{"compound": "a-InGaZnO₄ (cooling rate 270 K/ps)", "system": "Zn atom (bonded to 4 O; 2.81 Å from the defect) at an O vacancy (charge +2; the missing O was bonded to 2 In and 1 Ga; nearest metals In at 2.6 Å, In at 2.6 Å, Zn at 2.8 Å, In at 2.9 Å and Ga at 3.1 Å)", "method": "r²SCAN", "remark": "such values missed their lab check; a learned potential made the glass", "C_Q(⁶⁷Zn) [MHz]": 23.0, "EFG asymmetry parameter η": 0.41}